Calculated properties

| compound | case | method | nearest Ru neighbor distance of the Cr solute [Å] | Bader charge of solute Cr [e] | Hirshfeld spin moment of the Cr solute [μ_B] | Voronoi cell volume of the Cr solute [Å^3] |
|---|---|---|---|---|---|---|
| Cr impurity at the (20-21) symmetric tilt boundary with [1-210] tilt axis in hexagonal close-packed Ru | ground-state solute position, one solute per 0.72 nm² of boundary | r²SCAN | 2.67 | 0.87 | 2.65 | 14.8 |